HSE06 on r²SCAN+rVV10 geometries gives an α-In2Se3-type In2S3 bilayer with AcBbA BcCaB stacking and the fourfold-coordinated cations of both layers next to the interface (under -2% biaxial strain, stacking listed bottom to top, anions in uppercase) (remark: not checked against measurements; a layer's own planes slip at some shifts, so it may keep its form only by symmetry) a mean electrostatic potential at the upper layer's atoms minus the lower's of 10.0 mV.

rev-vdW-DF2 with spin-orbit coupling gives parallel-stacked bilayer WGe2N4 (AbBcBbA BcCaCcB) (site letters run upward through the stack, cations lowercase and anions uppercase) (remark: not checked against measurements) a mean electrostatic potential at the upper layer's atoms minus the lower's of 107.5 mV.